First-principles data

According to TM, Na2Li2CaBi2 [R-3m] (remark: doubtful: it includes the strain energy of another functional's geometry) has a ΔH_f of -0.6 eV per atom.
According to r²SCAN, the (001) face of Co6Cu [C2/m] (7.3 Å thick) has a near-Fermi-level density of states (DOS, window half-width ≈ 0.2 eV) of 0.843 states/eV per atom, a DOS spin polarization near E_F of -63.87 % and a largest atomic spin magnetic moment of 2.074 Bohr magnetons.
According to GGA-PBEsol, Nb substituting for Zn (site 2 of 2) in Zn3V2O8 [Cmce] (1 in 6) has an a of 6.120 Å, a lattice constant b of 11.68 Å, a unit-cell edge length c of 8.218 Å, an average distance from the impurity site to the 6 nearest atoms of 2.036 Å and a change in cell volume per atom of 2.415 %.
According to TASK, Hf_Sc in ScPdNiGa [F-43m] (sublattice concentration 1/8) has a near-Fermi-level density of states (DOS, window half-width ≈ 0.4 eV) of 0.518 states/eV per atom.